scheelite-type NaO₄I [I4₁/a, No. 88], +3% biaxial strain in the (001) plane, other dimensions held by PBE → strain-induced change in total energy 3.676 meV atom⁻¹, mean biaxial stress (tension positive) 1.482 GPa
HfZr₂TaMo₂ [Imm2, No. 44], +3% biaxial strain in the (001) plane, other dimensions held by SevenNet-l3i5 (machine-learned potential) → strain-induced change in total energy 35.17 meV atom⁻¹, mean biaxial stress (tension positive) 8.789 GPa
In₃AlSb₃As [Pmmm, No. 47], +1.6% uniaxial strain along [100] by SevenNet-0 (machine-learned potential) → strain-induced change in total energy 0.909 meV atom⁻¹, σ_uniaxial (tensile > 0) 0.692 GPa
ScInGa₂O₆ [R3, No. 146], +0.8% biaxial strain in the (0001) plane by SevenNet-l3i5 (machine-learned potential) → strain-induced change in total energy 1.560 meV atom⁻¹, mean biaxial stress (tension positive) 2.743 GPa